- NaUBr6 (space group No. 5): r²SCAN+U effective mass of electrons 17.00 m_e
- C5H3ClCuNS (space group No. 14): r²SCAN+rVV10 effective mass of electrons 3.70 m_e
- KLiSbCl6 (space group No. 163): r²SCAN+rVV10 effective mass of electrons 2.40 m_e
- CsLa2AgSe4 (space group No. 63): r²SCAN+rVV10 effective mass of electrons 0.86 m_e
- AgHgSe (space group No. 12): r²SCAN+rVV10 effective mass of electrons 0.31 m_e
- natrochalcite-type NaCo2Mo2O10H3: r²SCAN+U effective mass of electrons 6.10 m_e
- NaCu2F6 (space group No. 12): DFT-r2SCAN effective mass of electrons 9.90 m_e
- C4H7ClN2Na2O4S (space group No. 74): r²SCAN+rVV10 effective mass of electrons 2.30 m_e
- Rb4LiAg3F12 (space group No. 229): DFT-r2SCAN effective mass of electrons 0.76 m_e
- Mg5O(OH)8 (space group No. 164): r²SCAN+rVV10 effective mass of electrons 0.47 m_e
- Gd2(C2O4)(HPO3)2·4H2O (space group No. 2): DFT-r2SCAN effective mass of electrons 18.00 m_e
- RbFe2Te3 (space group No. 63): r²SCAN+rVV10 effective mass of electrons 2.40 m_e
- kesterite Ag2ZnGeS4 (space group I-4): DFT-r2SCAN effective mass of electrons 0.20 m_e
- NaVCl4 (space group C2/c): r²SCAN+U+rVV10 effective mass of electrons 5.80 m_e
- NaAc5S8 (space group No. 82): r²SCAN+rVV10 effective mass of electrons 0.70 m_e
- LiF (space group Fm-3m): DFT-r2SCAN effective mass of electrons 0.90 m_e
- Na2MnGe2S6 (space group No. 9): DFT-r2SCAN effective mass of electrons 0.88 m_e
- Ga3ZrCl7 (space group No. 8): r²SCAN+rVV10 effective mass of electrons 3.90 m_e
- U2Se3S (space group No. 12): r²SCAN+rVV10 effective mass of electrons 7.40 m_e
- AlAsS4 (space group No. 112): r²SCAN+rVV10 effective mass of electrons 1.30 m_e
- Na3CoO4 (space group Fmm2): r²SCAN+U effective mass of electrons 7.80 m_e
- SrRhF6 (space group No. 148): DFT-r2SCAN effective mass of electrons 9.00 m_e
- RbCrMo2O8 (space group P-3): r²SCAN+U effective mass of electrons 2.40 m_e
- Ca2In2O5 (space group No. 62): DFT-r2SCAN effective mass of electrons 0.38 m_e
- Sr5CrN5 (space group C2/m): DFT-r2SCAN effective mass of electrons 0.89 m_e
- C4H16Cl2CuN4O8 (space group No. 2): r²SCAN+rVV10 effective mass of electrons 26.00 m_e
- MgCrF6 (space group No. 148): r²SCAN+U effective mass of electrons 8.50 m_e
- LiAgInF6 (space group No. 102): DFT-r2SCAN effective mass of electrons 34.00 m_e
- La3BeAlS7 (space group P63): DFT-r2SCAN effective mass of electrons 1.20 m_e
- C10H8Cl3N3OS (space group No. 2): r²SCAN+rVV10 effective mass of electrons 4.60 m_e
- CsAgSiAs2 (space group No. 67): r²SCAN+rVV10 effective mass of electrons 0.23 m_e
- Tl2NpO2F4 (space group No. 12): DFT-r2SCAN effective mass of electrons 28.00 m_e